| Formula | Space group | System | Method | Result |
|---|---|---|---|---|
| monoclinic PtSe3TeV | Pm | - | r2SCAN+D3(BJ)+SOC | density of states within about 0.2 eV of the Fermi level 0.135 states/eV per atom; largest spin moment on one atom 1.377 μB; largest orbital moment on one atom, in size 0.010 μB |
| hexagonal InNSc2 | P63/mmc | (10-10) slab, 5.6 Å thick film | HSE06 | calculated band gap 0.00 eV |